Simulation summary

Formula	Symmetry	System	Functional	Remark	Result	lab value
NbVSb4	Cm, #8	-	optB88-vdW	-	mean density of states in a window of roughly ±0.4 eV centred on EF 0.355 states/eV per atom	-
ThCr2Si2-type SrCo2Si2	I4/mmm	(100) surface, 7.8 Å film	r²SCAN	-	E_surf 1.54 J m⁻²	-
Sc4PS4(110) surface	I4/m, #87	5.8 Å thick film	HSE06	-	calculated energy gap 0.00 eV	-
Mg14CrGa	P-6m2, #187	Cr_Mg^0 (next to 1 Cr, 1 Ga and 10 Mg), cell size N_atoms = 32	PBEsol+DMFT	-	maximum long-time d-shell magnetic moment in the paramagnetic phase 4.276 Bohr magnetons; largest instantaneous d-electron local moment 4.355 Bohr magnetons	-
Zr2MoGe2	P4/mbm, #127	-	MACE-MPA-0 (machine-learned potential)	-	lowest optical phonon frequency at Γ (imaginary shown as negative) 36.68 1/cm	-
cation-ordered rock-salt lithium orthoniobate	-	Ga_Nb, on 1 of 4 sublattice sites	r2SCAN+D3(BJ)	-	total magnetic moment per cell 2 Bohr magnetons; maximum atom-resolved spin moment 0.569 Bohr magnetons	-
MnHgTe2	R-3m, #166	-	HSE06	-	calculated energy gap 0.00 eV	-
Ti3MoSi4	Cmc21, #36	Ti_Mo^0, 32-atom supercell, referenced to the pure elements	HSE06	doubtful: it includes the strain energy of another functional's geometry	E_f -1.29 eV	-
Hf3Zr3IrSb2	P31m, #157	-	MS-PBEl	-	mean density of states in a window of roughly ±0.4 eV centred on EF 0.738 states/eV per atom	-
HfCoNiSi3	R3m, #160	Au_Ni, on 1 of 4 sublattice sites	OFR2	doubtful: it includes the strain energy of another functional's geometry	ΔE_sub 1.13 eV	-
Ag3Sn	P63/mmc, #194	-	r²SCAN	-	lattice parameter a 6.035 angstrom; length of lattice vector c 4.782 angstrom	a = 2.98 Å (hcp)
Pd4AgHg2	Immm, #71	-	PBEsol	-	mean density of states in a window of roughly ±0.4 eV centred on EF 0.387 states/eV per atom; Hill shear modulus 44.76 GPa; Young's modulus (Voigt–Reuss–Hill average) 122.6 GPa; highest Γ-point phonon frequency of the simulation cell 187.2 1/cm; ΔH_mix relative to Pd4Ag3 (Immm) and Pd4Hg3 (Immm) -20.00 meV/atom; ν (Hill average) 0.370	-
V4AuSiC2	P-6m2	(11-20) surface, 5.8 Å film	PBEsol	-	WF 4.12 eV	-
BaSnS3	C2/m, #12	-	HSE06	-	formation enthalpy -1.20 eV atom⁻¹	-
HfZr3Sb2P2(11-20) surface	P3m1, #156	9.5 Å thick film	PBEsol	-	mean density of states in a window of roughly ±0.2 eV centred on EF 0.461 states/eV per atom	-
Ag4Al5(001) surface	P-1, #2	13.5 Å thick film	HSE06	doubtful	mean density of states in a window of roughly ±0.2 eV centred on EF 0.272 states/eV per atom	-
CrFe2Rh	I4/mmm, #139	-	PBEsol	doubtful	cell volume per atom 11.8 Å³ per atom	-
Ba2PtGa	R3m, #160	-	HSE06	-	mean density of states in a window of roughly ±0.2 eV centred on EF 0.909 states/eV per atom	-
ZrTiTe3(100) surface	P21/m, #11	13.5 Å thick film	r²SCAN	-	average nearest-neighbor distance 2.780 angstrom; slab thickness d between the centres of the outermost atoms 13.99 angstrom; closest atom–atom distance 2.659 angstrom	-
Be4CoAl	F-43m, #216	V_Co^0, cell size N_atoms = 48	r²SCAN	-	average nearest-neighbor outward relaxation at the defect site 0.031 angstrom; largest host-atom relaxation distance 0.047 angstrom	-
Hf2Zr3SSe9	Cm, #8	-	rev-vdW-DF2	doubtful: the gap is so narrow that the bands may be inverted	CBM effective mass 0.43 m_e	-
3C-silicon carbide	F-43m, #216	Br_C, Br doping level: 12.5%	r²SCAN	-	lattice parameter a 4.493 angstrom; mean distance between the dopant and its 4 nearest neighbours 2.384 angstrom; relative change in volume per atom 9.726 %	-
RbHgBiBr6(11-20) surface	P312, #149	11.0 Å thick film	HSE06	doubtful: the cells may differ in a second way, such as a distortion that only some of them made, so their differences needn't come from the stated change	E_surf 0.05 J m⁻²	-
Cd3Zn3SeTe5	P1, #1	In_Cd (site 2 of 3), on 1 of 6 sublattice sites	SOGGA	doubtful: it includes the strain energy of another functional's geometry	ΔE_sub 0.80 eV	-
Sc5Si2Te2	Cmce, #64	-	PBEsol	-	cell volume per atom 20.6 Å³ per atom	-
BaSrZn2	R3m, #160	Ba_Sr^0, 28-atom supercell, referenced to the pure elements	r²SCAN	-	E_f 0.03 eV	-
stannite Cu2ZnSiTe4	I-42m, #121	Sn_Si, on 1 of 4 sublattice sites	PET-OMat-S (machine-learned potential)	-	ΔE_sub -0.27 eV	-
ZrTiS4	-	Nb_Zr in a sheet, on 1 of 6 sublattice sites	PBEsol	-	calculated highest occupied to lowest unoccupied eigenvalue gap 0.000 eV; calculated largest eigenvalue gap in the neighborhood of the Fermi level 0.340 eV	-
HfRh2Ga	I4/mmm, #139	Ru_Rh, on 1 of 16 sublattice sites	r²SCAN	-	mean density of states in a window of roughly ±0.4 eV centred on EF 0.266 states/eV per atom	-
YWN2(001) surface	Pnma, #62	15.6 Å thick film	r²SCAN	doubtful	WF 4.29 eV	-
Mg2AuZn3	Fmmm	-	r²SCAN	-	mean density of states in a window of roughly ±0.4 eV centred on EF 0.263 states/eV per atom	-
SnPt3S4Se4	Cm, #8	-	HSE06+D3(BJ)	-	calculated largest eigenvalue gap in the neighborhood of the Fermi level 0.750 eV; calculated highest occupied to lowest unoccupied eigenvalue gap 0.750 eV	-